Simulation summary

Crystal; Space group; System; Method; Remark; Result
2H-WS2; P63/mmc; Pd in an interstitial position (Pd_i); hybrid DFT (HSE06); -; distance from the Pd atom to its nearest neighbour, S (charge 0) 2.20 Å
2H-MoS2; P63/mmc; Pd substitutional on Mo (Pd_Mo); DD-RSH-CAM; this charge state isn't settled; "distance from the Pd atom to its nearest neighbour, S (charge -3) 2.30 Å; displacement of the Pd atom from the lattice site (charge -3) 0.58 Å"